Mn2HfS4 (P4122, no. 91) was studied in r²SCAN, where its Pugh's ductility index (B/G) equals 2.60, its longitudinal elastic wave velocity (v_l) equals 4.77 km s⁻¹, its sound velocity v_T (shear mode) equals 2.41 km s⁻¹, its Debye-averaged speed of sound equals 2.70 km s⁻¹, its T_D equals 292 K and its theoretical minimum κ_L equals 0.71 W/(m K). MnPd7 (Cmmm, no. 65) was studied in r²SCAN (remark: metallic, and in good metals electrons carry most of the heat), where its Pugh's ductility index (B/G) equals 2.82, its longitudinal elastic wave velocity (v_l) equals 4.79 km s⁻¹, its sound velocity v_T (shear mode) equals 2.35 km s⁻¹, its Debye-averaged speed of sound equals 2.64 km s⁻¹, its T_D equals 320 K and its theoretical minimum κ_L equals 0.87 W/(m K). Zn2Ga5Al4 (P-1) was studied in r²SCAN (remark: metallic, and in good metals electrons carry most of the heat), where its Pugh's ductility index (B/G) equals 11.1, its longitudinal elastic wave velocity (v_l) equals 3.85 km s⁻¹, its sound velocity v_T (shear mode) equals 1.09 km s⁻¹, its Debye-averaged speed of sound equals 1.24 km s⁻¹, its T_D equals 146 K and its theoretical minimum κ_L equals 0.52 W/(m K). Ca2Ir4InGe3 (P-4m2, no. 115) was studied in r²SCAN (remark: metallic, and in good metals electrons carry most of the heat), where its Pugh's ductility index (B/G) equals 3.25, its longitudinal elastic wave velocity (v_l) equals 4.36 km s⁻¹, its sound velocity v_T (shear mode) equals 2.04 km s⁻¹, its Debye-averaged speed of sound equals 2.29 km s⁻¹, its T_D equals 257 K and its theoretical minimum κ_L equals 0.67 W/(m K). Nb4InB2S (P-6m2, no. 187) was studied in r²SCAN (remark: metallic, and in good metals electrons carry most of the heat), where its Pugh's ductility index (B/G) equals 1.48, its longitudinal elastic wave velocity (v_l) equals 6.57 km s⁻¹, its sound velocity v_T (shear mode) equals 3.92 km s⁻¹, its Debye-averaged speed of sound equals 4.34 km s⁻¹, its T_D equals 519 K and its theoretical minimum κ_L equals 1.3 W/(m K). Within r²SCAN, Co3PdPt4 (Cmmm) (remark: metallic, and in good metals electrons carry most of the heat) is found to have a Pugh's ductility index (B/G) of 2.26, a longitudinal elastic wave velocity (v_l) of 4.63 km s⁻¹, a sound velocity v_T (shear mode) of 2.44 km s⁻¹, a Debye-averaged speed of sound of 2.73 km s⁻¹, a T_D of 338 K and a theoretical minimum κ_L of 0.92 W/(m K). Within r²SCAN, K2(H6TeO6)(NO3)2·2H2O (P21/c, no. 14) is found to have a Pugh's ductility index (B/G) of 2.09, a longitudinal elastic wave velocity (v_l) of 3.98 km s⁻¹, a sound velocity v_T (shear mode) of 2.15 km s⁻¹, a Debye-averaged speed of sound of 2.40 km s⁻¹, a T_D of 322 K and a theoretical minimum κ_L of 0.93 W/(m K). ScTaAl4 (F-43m) was studied in r²SCAN (remark: metallic, and in good metals electrons carry most of the heat), where its Pugh's ductility index (B/G) equals 1.22, its longitudinal elastic wave velocity (v_l) equals 6.90 km s⁻¹, its sound velocity v_T (shear mode) equals 4.32 km s⁻¹, its Debye-averaged speed of sound equals 4.76 km s⁻¹, its T_D equals 556 K and its theoretical minimum κ_L equals 1.3 W/(m K). YFe2Al (Pmma, no. 51) was studied in r²SCAN (remark: metallic, and in good metals electrons carry most of the heat), where its Pugh's ductility index (B/G) equals 1.64, its longitudinal elastic wave velocity (v_l) equals 5.48 km s⁻¹, its sound velocity v_T (shear mode) equals 3.18 km s⁻¹, its Debye-averaged speed of sound equals 3.53 km s⁻¹, its T_D equals 406 K and its theoretical minimum κ_L equals 0.98 W/(m K). Within r²SCAN, Ba2ZnGe3 (P63/mmc, no. 194) (remark: metallic, and in good metals electrons carry most of the heat) is found to have a Pugh's ductility index (B/G) of 1.53, a longitudinal elastic wave velocity (v_l) of 3.97 km s⁻¹, a sound velocity v_T (shear mode) of 2.35 km s⁻¹, a Debye-averaged speed of sound of 2.60 km s⁻¹, a T_D of 256 K and a theoretical minimum κ_L of 0.53 W/(m K). RuRh2In4 (I4/mmm, no. 139) was studied in r²SCAN (remark: metallic, and in good metals electrons carry most of the heat), where its Pugh's ductility index (B/G) equals 2.24, its longitudinal elastic wave velocity (v_l) equals 4.84 km s⁻¹, its sound velocity v_T (shear mode) equals 2.56 km s⁻¹, its Debye-averaged speed of sound equals 2.86 km s⁻¹, its T_D equals 323 K and its theoretical minimum κ_L equals 0.80 W/(m K). AgPd3S4 (P42/m, no. 84) was studied in r²SCAN (remark: metallic, and in good metals electrons carry most of the heat), where its Pugh's ductility index (B/G) equals 3.86, its longitudinal elastic wave velocity (v_l) equals 4.64 km s⁻¹, its sound velocity v_T (shear mode) equals 2.04 km s⁻¹, its Debye-averaged speed of sound equals 2.30 km s⁻¹, its T_D equals 260 K and its theoretical minimum κ_L equals 0.70 W/(m K).